Simulation summary

HSE06 gives monoclinic Na5(CN2)2 (C2/m, #12) a theoretical band gap of 0.0 eV.

HSE06 predicts that Y4Sc2O9 (C2/m) has a theoretical band gap of 5.3 eV.

r2SCAN gives triclinic Nd16C2O23 (P1, #1) (remark: 4f levels left out) a theoretical band gap of 3.5 eV.

r2SCAN predicts that orthorhombic silicon mononitride (Pbca, #61) has a theoretical band gap of 2.7 eV.

When Mn3Ir (L12 (AuCu3 type), Pm-3m) is measured, the band gap is 0 eV (metallic, no gap). r2SCAN predicts that hexagonal Mn3Ir (P63/mmc, #194) has a theoretical band gap of 0.0 eV.

HSE06 gives LiSc2Ti2N5 (P-1) a theoretical band gap of 1.5 eV.

HSE06 gives rhombohedral Mg3Cd5O8 (R-3m, #166) a theoretical band gap of 1.6 eV.

HSE06 gives monoclinic BaAs2 (P21/c, #14) a theoretical band gap of 0.9 eV.

r2SCAN gives trigonal SnSi23 (P3m1, #156) a theoretical band gap of 0.7 eV.

HSE06 gives trigonal thorium disulfide (P-3m1, #164) a theoretical band gap of 3.8 eV.

HSE06 predicts that rhombohedral Ge3Ir2Te3 (R-3, #148) has a theoretical band gap of 0.9 eV.

r2SCAN predicts that Zr8Pb5C6 (P2/m) has a theoretical band gap of 0.0 eV.

HSEsol predicts that Ga4SnSb2Te (I-42m) has a theoretical band gap of 0.8 eV.

r2SCAN gives rhombohedral CaYZn17 (R3m, #160) a theoretical band gap of 0.0 eV.

r2SCAN predicts that tetragonal CsHf10RhZn3Bi4 (P4mm, #99) has a theoretical band gap of 0.0 eV.

HSE06 predicts that monoclinic Li4NiSn4O12 (C2/m, #12) has a theoretical band gap of 2.9 eV.